First-principles data

InAl3N4 in P3m1, neutral Al vacancy defect (Vac_Al) (site 5 of 6), 48-atom supercell by GGA-PBEsol (remark: doubtful: the moment doesn't fit the electron count, so bands are partly filled on this k-mesh) => net spin magnetic moment per cell 2.833 μB, largest local magnetic moment (spin contribution) 0.459 μB
pyrochlore In2Mn2O7, neutral Mn vacancy defect (Vac_Mn), 44-atom supercell by revTPSS => net spin magnetic moment per cell 17 μB, largest local magnetic moment (spin contribution) 2.885 μB
GaAl4P5 in Cm, neutral Cu in an interstitial position (Cu_i), 30-atom supercell by DFT-LDA (remark: doubtful) => net spin magnetic moment per cell 0.000 μB, largest local magnetic moment (spin contribution) 0.000 μB
GeO2 in C2/m, V substituting for Ge (5-fold site), 1 in 12 by RPBE => net spin magnetic moment per cell 0.994 μB, largest local magnetic moment (spin contribution) 0.928 μB
Al2PAs in P3m1, neutral As vacancy, 36-atom cell by GGA-PBEsol (remark: doubtful) => net spin magnetic moment per cell 0.250 μB, largest local magnetic moment (spin contribution) 0.015 μB
Mg2H2O3 in P-3m1, neutral H vacancy defect (Vac_H), 28-atom supercell by r2SCAN+D3(BJ) => net spin magnetic moment per cell 0.999 μB, largest local magnetic moment (spin contribution) 0.628 μB
Suzuki phase Na6MnCl8, Mg-on-Na substitution (Mg_Na), 16.7% Mg-doped by DFT-LDA (remark: doubtful: the moment doesn't fit the electron count, so bands are partly filled on this k-mesh) => net spin magnetic moment per cell 4.455 μB, largest local magnetic moment (spin contribution) 3.895 μB
TiSiC2 in Cm, P-on-C substitution (P_C) (site 8 of 8), site fraction 1/24 by r²SCAN => net spin magnetic moment per cell 1 μB, largest local magnetic moment (spin contribution) 0.101 μB